Calculated properties

B3LYP gives LiMg$_{2}$BTe$_{4}$ (space group I$\bar{4}$2m) a theoretical energy gap of 3.27 eV.
r²SCAN+rVV10 predicts that TaZn$_{3}$ (space group Pm$\bar{3}$m) has a mass density of 10.77 g/cm³, an E$_{hull}$ (compound itself excluded from the hull) of 16 meV atom⁻¹, a cohesive energy of the solid of 3.43 eV atom⁻¹ and a N(E$_{F}$) of 0.28 per eV per atom.
HSE06 gives TiSnO3 (space group R-3) a net magnetic moment μ of 0.00 Bohr magnetons per atom.
HSE06, on the structure from r²SCAN predicts that YTiRuO6 (space group C2/m) has a high-frequency dielectric constant of 5.39.
r²SCAN gives CaAsP$_{2}$ (space group P$\bar{1}$) a formation energy per atom of -0.69 eV atom⁻¹.
r²SCAN predicts that ZrTa$_{4}$N$_{6}$ (space group P6$_{3}$22) has a mass density of 11.98 g/cm³, an E$_{hull}$ (compound itself excluded from the hull) of -39 meV atom⁻¹, a cohesive energy of the solid of 7.50 eV atom⁻¹ and a N(E$_{F}$) of 0.03 per eV per atom.
PBE0 predicts that SrAcGaTiO$_{6}$ (space group F$\bar{4}$3m) has a net magnetic moment μ of 0.00 Bohr magnetons per atom.
r²SCAN gives CoRuBe$_{8}$AlSi (space group R3m) a formation energy per atom of -0.36 eV atom⁻¹.
r²SCAN predicts that Pd$_{2}$Ga (space group Pnma) has a r2SCAN resistivity of a square wire of width 8 nm at 300 K of 22.3 uOhm cm.
r²SCAN predicts that Na$_{2}$TaNbO$_{4}$ (space group Pmma) has a formation energy per atom of -2.46 eV atom⁻¹.
HSE06 gives tetragonal zirconium oxide sulfide (space group P4/nmm) a theoretical energy gap of 1.66 eV.
optB86b-vdW predicts that Mg3Sb2 (space group P-3m1) has a mass density of 4.02 g/cm³ and an E$_{hull}$ (compound itself excluded from the hull) of -72 meV atom⁻¹. As measured, it has a density of 4.088 g/cm³ (298 K).
Meep, on r²SCAN with the gap of HSE06 gives LiCuFeSnS$_{4}$ (space group I$\bar{4}$) (gap: HSE06) a two-pitch best-focus delta of the mask of 12.5 nm and an image contrast of the mask's dense lines of 100 %.
r²SCAN predicts that Li2O (space group Fm-3m) has a mass density of 2.08 g/cm³, an E$_{hull}$ (compound itself excluded from the hull) of -734 meV atom⁻¹ and a cohesive energy of the solid of 3.98 eV atom⁻¹. Measurements on Li2O (Fm-3m) find a density of 2010 kg/m³ (298 K, theoretical density) and a cohesive energy of 4.01 eV per atom (heats of formation).
r²SCAN gives Y$_{2}$Zr$_{3}$Ru$_{2}$ (space group C2/c) a shear modulus of 26 GPa and a Young's modulus of 71 GPa.
r²SCAN gives half-Heusler TiIrSn a formation energy per atom of -0.67 eV atom⁻¹.